Computed values

* AuGeTaO5 (C2/c): PBEsol (remark: doubtful) hole conductivity effective mass (directional harmonic mean) 2.302 m₀